* TaTe<sub>2</sub> (P-6m2): rev-vdW-DF2 D<sub>calc</sub> 9.09 g/cc, ΔE vs. competing phases 39 meV atom⁻¹, Fermi-level density of states 0.96 per eV per atom; vs experiment: TaTe2 (C2/m): density 9.4 g/cm³
* LaTa3O9 (Cmcm): r2SCAN+rVV10 D<sub>calc</sub> 7.90 g/cc, atomisation energy per atom 7.49 eV per atom
* SrCa3O4 (R-3m): DFT (r2SCAN) D<sub>calc</sub> 3.87 g/cc, ΔE vs. competing phases 21 meV atom⁻¹, atomisation energy per atom 5.56 eV per atom
* inverse Heusler Mn<sub>2</sub>CoSi: DFT (r2SCAN) D<sub>calc</sub> 7.30 g/cc, ΔE vs. competing phases 71 meV atom⁻¹, atomisation energy per atom 4.28 eV per atom, Fermi-level density of states 0.46 per eV per atom
* NiGa<sub>15</sub>Si<sub>16</sub>O<sub>48</sub> (P31m): DFT (r2SCAN) D<sub>calc</sub> 4.22 g/cc, ΔE vs. competing phases 106 meV atom⁻¹, atomisation energy per atom 5.65 eV per atom
* La<sub>3</sub>Ru<sub>2</sub>Sn<sub>3</sub> (C2/m): DFT (r2SCAN) D<sub>calc</sub> 7.76 g/cc, ΔE vs. competing phases 21 meV atom⁻¹, atomisation energy per atom 4.95 eV per atom, Fermi-level density of states 0.59 per eV per atom
* Ni<sub>2</sub>MnTe<sub>3</sub> (P2<sub>1</sub>/m): DFT (r2SCAN) D<sub>calc</sub> 6.58 g/cc, ΔE vs. competing phases 47 meV atom⁻¹, atomisation energy per atom 3.51 eV per atom, Fermi-level density of states 0.64 per eV per atom
* Cs<sub>3</sub>GaO<sub>3</sub> (C2/m): DFT (r2SCAN) D<sub>calc</sub> 5.24 g/cc, ΔE vs. competing phases -84 meV atom⁻¹, atomisation energy per atom 3.60 eV per atom